Simulation summary

The (010) surface of CoNiB (Ima2) (9.8 Å film) was studied in GGA-PBEsol, where its surface energy equals 3.26 J/m². ordered AlP0.5Sb0.5 (11-20) (R3m, rhombohedral) (slab thickness = 4.1 Å) was studied in GGA-PBEsol (remark: doubtful: it includes the strain energy of another functional's geometry), where its surface energy equals 0.56 J/m². Within WC, the (11-20) surface of Ga5PAs4 (R3m) (4.0 Å film) (remark: doubtful: it includes the strain energy of another functional's geometry) is found to have a surface energy of 0.59 J/m². Within r²SCAN, PtPd3Ni2Si3 (010) (Amm2, orthorhombic) (slab thickness = 10.6 Å) is found to have a surface energy of 1.98 J/m².